r2SCAN predicts that an N vacancy with added H near the interface of Si₃N₄ on the polar faces of Al₀.₂₅Ga₀.₇₅N (amorphous Si₃N₄ on Al₀.₂₅Ga₀.₇₅N(0001) (metal polarity), interface 1, 1.2 Å into the Si₃N₄) (remark: one site in one model; shallow levels aren't counted; the passivant doesn't stay bonded at the defect; its depth differs with its charge) has a stable charge with the Fermi level at the VBM of Al0.25Ga0.75N of 4 e and a stable charge with the Fermi level at the CBM of Al0.25Ga0.75N of 0.00 e.

HSE06 predicts that an N vacancy near the interface of SiO₂ on the polar faces of Al₀.₂₅Ga₀.₇₅N (5.8 Å into the Al₀.₂₅Ga₀.₇₅N from interface 2 (N-face (0001̄) Al₀.₂₅Ga₀.₇₅N against SiO₂), site bonded to 2 Al + 2 Ga) (remark: one site in one model; shallow levels aren't counted; includes a wider rearrangement of the stack) has a stable charge with the Fermi level at the VBM of Al0.25Ga0.75N of 3 e and a stable charge with the Fermi level at the CBM of Al0.25Ga0.75N of -1 e.